* polar orthorhombic HfO₂ (Pca2₁, #29), F_O defect, charge 0, spin 1/2, on the O site with 3 Hf at a mean 2.10 Å, about C1 symmetry, nucleus: Hf with 7 O at 2.03 to 2.27 Å, 5.77 Å from the atom with the most spin: PBEsol on HSE06 geometries (remark: hardly checked against measurements for such a metal; this charge is never the stable one; the electron may be partly the host's own; the orbital term is left out, and may be large; the isotropic part lacks core polarization) isotropic hyperfine coupling constant of ¹⁷⁷Hf 14.8 MHz, dipolar ¹⁷⁷Hf hyperfine coupling constant T (A∥ = a_iso + 2T) 0.38 MHz